With r2SCAN on r2SCAN+rVV10 geometries, we obtain for a C atom (bonded to 3 H and Si; C-Si 1.89 Å) of intact adsorbed SiMe3(NHSiMe3) on bare Rh(111) slab (1.01 nm⁻² coverage) (remark: at best metastable, as a reacted form is lower) a Bader charge of C (ground state) of -0.74 e, a Bader charge of C (with the core hole, counting its charge) of -1.43 e and an adsorbate's gain of Bader electrons with the core hole (which overstates the charge transfer) of 0.41.
Calculations on a C atom (in C8H8O2Ru; bonded to H, 2 C and Ru; one of 4 alike) of the adsorbed product of the step Ru(chd)(CO)3 → Ru(chd)(CO)2* + CO (chd = 1,3-cyclohexadiene) on α-cristobalite SiO2(101) with 4.9 single silanols per nm² (coverage 0.61 per nm²) with r2SCAN on r2SCAN+rVV10 geometries (remark: the product may have lower forms) yield a Bader charge of C (ground state) of -0.05 e, a Bader charge of C (with the core hole, counting its charge) of -1.08 e, an adsorbate's gain of Bader electrons with the core hole (which overstates the charge transfer) of 0.10 and a range of the initial-state C 1s shifts over the like atoms (highest less lowest) of 0.58 eV.
With r2SCAN on r2SCAN+rVV10 geometries, we obtain for a C atom (bonded to N and 2 C; C-N 1.38 Å, C-C 1.40 to 1.41 Å) of gaseous benzotriazole (isolated gas-phase molecule) a Bader charge of C (ground state) of 0.40 e and a Bader charge of C (with the core hole, counting its charge) of -0.82 e.
With r2SCAN on r2SCAN+rVV10 geometries, we obtain for a C atom (in C4H10N; bonded to N and 3 C) of reacted SiH2(NHtBu)2 (split into C4H12NSi (on Hf and O) and C4H10N (on Hf)) on clean (1̄11)-oriented monoclinic HfO₂ surface (0.76 nm⁻² coverage) (remark: other products may be lower) a Bader charge of C (ground state) of 0.45 e, a Bader charge of C (with the core hole, counting its charge) of -0.67 e and an adsorbate's gain of Bader electrons with the core hole (which overstates the charge transfer) of 0.19.
With r2SCAN on r2SCAN+rVV10 geometries, we obtain for a C atom (in C2H8NSi; bonded to 3 H and N; C-N 1.48 Å) of reacted SiH3(NMe2) (split into C2H8NSi (on O and Zn) and H (on Ga)) on bare, unpassivated amorphous InGaZnO₄ (0.86 nm⁻² coverage) (remark: one small patch, and a learned potential made the glass; other products may be lower) a Bader charge of C (ground state) of 0.35 e, a Bader charge of C (with the core hole, counting its charge) of -0.79 e and an adsorbate's gain of Bader electrons with the core hole (which overstates the charge transfer) of 0.15.
With r2SCAN on r2SCAN+rVV10 geometries, we obtain for a C atom (in C3H9Si; bonded to 3 H and Si; one of 2 alike) of reacted SiHMe3 (split into C3H9Si (on Si and Ti) and H (on Si and Ti)) on clean C54-TiSi₂(001) (0.64 nm⁻² coverage) (remark: the thin slab distorts; the surface is metastable, as it has a lower form; other products may be lower) a Bader charge of C (ground state) of -0.76 e, a Bader charge of C (with the core hole, counting its charge) of -1.42 e, an adsorbate's gain of Bader electrons with the core hole (which overstates the charge transfer) of 0.62 and a range of the initial-state C 1s shifts over the like atoms (highest less lowest) of 0.07 eV.
Calculations on a C atom (in C6H10; bonded to 2 H and 2 C; one of 2 alike) of reacted 3-hexyne (inserted into a surface Si-Si bond) on (2×1)-reconstructed Si(100) surface with each dimer atom capped by one H (0.85 nm⁻² coverage) with r2SCAN on r2SCAN+rVV10 geometries (remark: other products may be lower) yield a Bader charge of C (ground state) of 0.05 e, a Bader charge of C (with the core hole, counting its charge) of -1.08 e and an adsorbate's gain of Bader electrons with the core hole (which overstates the charge transfer) of 0.25.
Calculations on a C atom (in C6H14NSi; bonded to 3 H and C; one of 4 alike) of reacted SiH3(NiPr2) (split into C6H14NSi (on O and Ru) and 3 × H (on Ru)) on Ru(0001) slab with an ordered (2×2) overlayer of O adatoms in threefold hcp positions (¼ monolayer) (0.99 nm⁻² coverage) with r2SCAN on r2SCAN+rVV10 geometries (remark: other products may be lower; the hole is probably overscreened in this small cell) yield a Bader charge of C (with the core hole, counting its charge) of -1.10 e and an adsorbate's gain of Bader electrons with the core hole (which overstates the charge transfer) of 0.36.
Calculations on a C atom (in CH3; bonded to 3 H, and to Ge of the surface) of reacted AlMe3 (split into C2H6Al (on Ge) and CH3 (on Ge)) on bare Ge(100) p(2×2) surface with tilted dimers (0.78 nm⁻² coverage) with r2SCAN on r2SCAN+rVV10 geometries (remark: other products may be lower) yield a Bader charge of C (ground state) of -0.26 e, a Bader charge of C (with the core hole, counting its charge) of -1.20 e and an adsorbate's gain of Bader electrons with the core hole (which overstates the charge transfer) of 0.43.
With r2SCAN on r2SCAN+rVV10 geometries, we obtain for a C atom (in CO; bonded to O, and to 3 Mo of the surface; one of 2 alike) of the adsorbed product of the step W(CO)5* → W(CO)4* + CO* (earlier: W(CO)6 dissociates at its bond to CO) on bare Mo(110) slab (0.89 nm⁻² coverage) (remark: the product may have lower forms) a Bader charge of C (ground state) of 0.12 e, a Bader charge of C (with the core hole, counting its charge) of -0.48 e, an adsorbate's gain of Bader electrons with the core hole (which overstates the charge transfer) of 1.11 and a range of the initial-state C 1s shifts over the like atoms (highest less lowest) of 0.06 eV.
With r2SCAN on r2SCAN+rVV10 geometries, we obtain for a C atom (in C2H6N; bonded to 3 H and N; one of 2 alike) of the adsorbed product of the step Hf(NMe2)4 → Hf(NMe2)3* + NMe2* on bare GaN (101̄0) substrate (1.01 nm⁻² coverage) (remark: the product may have lower forms) a Bader charge of C (ground state) of 0.38 e, a Bader charge of C (with the core hole, counting its charge) of -0.76 e and an adsorbate's gain of Bader electrons with the core hole (which overstates the charge transfer) of 0.23.
With r2SCAN on r2SCAN+rVV10 geometries, we obtain for a C atom (bonded to 3 H and N; one of 3 alike) of intact adsorbed AlH3(NMe3) on bare RuAl (110) substrate (1.00 nm⁻² coverage) (remark: partly dissociated, with a bond stretched by over 18%; the hole is probably overscreened in this small cell; a charge-transfer final state, so the main line may lie higher) a Bader charge of C (with the core hole, counting its charge) of -0.82 e and an adsorbate's gain of Bader electrons with the core hole (which overstates the charge transfer) of 0.44.
With r2SCAN on r2SCAN+rVV10 geometries, we obtain for a C atom (bonded to H, 2 C and Zr; one of 10 alike) of gaseous bis(cyclopentadienyl)dimethylzirconium (ZrCp2Me2) (isolated gas-phase molecule) a Bader charge of C (ground state) of -0.24 e, a Bader charge of C (with the core hole, counting its charge) of -1.29 e and a range of the initial-state C 1s shifts over the like atoms (highest less lowest) of 0.09 eV.
With r2SCAN on r2SCAN+rVV10 geometries, we obtain for a C atom (bonded to 2 H, C and P; one of 3 alike) of gaseous triethylphosphine (PEt3) (isolated gas-phase molecule) a Bader charge of C (ground state) of -0.47 e and a Bader charge of C (with the core hole, counting its charge) of -1.27 e.
Calculations on a C atom (bonded to 3 H and B; one of 3 alike) of intact adsorbed BMe3 on β-Si₃N₄(0001) (6.0 NH₂/nm², 6.0 NH/nm²) (0.67 nm⁻² coverage) with r2SCAN on r2SCAN+rVV10 geometries yield a Bader charge of C (ground state) of -0.56 e, a Bader charge of C (with the core hole, counting its charge) of -1.30 e, an adsorbate's gain of Bader electrons with the core hole (which overstates the charge transfer) of 0.10 and a range of the initial-state C 1s shifts over the like atoms (highest less lowest) of 0.13 eV.
With r2SCAN on r2SCAN+rVV10 geometries, we obtain for a C atom (bonded to 3 H and O) of intact adsorbed MeOH on bare Ta(110) (coverage 0.81 per nm²) (remark: at best metastable, as a reacted form is lower) a Bader charge of C (ground state) of 0.36 e, a Bader charge of C (with the core hole, counting its charge) of -0.74 e and an adsorbate's gain of Bader electrons with the core hole (which overstates the charge transfer) of 0.61.